transition-state theory on r²SCAN+rVV10 predicts that the reaction RuO4 → RuO3* + O* at a full inhibitor layer of methanethiol (bound by MeSH → CH3S* + ½ H2; 6.1 per nm²) on bare Cu(111) (1.48 nm² cell, gas at 10 Pa) (remark: not checked against measurements; with estimated vibrations) has a log10 of the reverse rate constant in s⁻¹ at 250 °C of 4.6 and a decadic logarithm of the reaction probability per incident molecule at 250 °C of 0.0.